Calculated properties

Formula  Space group  Method  Remark  Energy of mixing from CsPbBr3 and CsPbCl3 in the Pm-3m structure [meV/atom]
Br2ClCsPb  P4/mmm, No. 123  PET-OMAD-S+D3(BJ) (machine-learned potential)  doubtful: the cell and its end members may not have kept one structure  0.747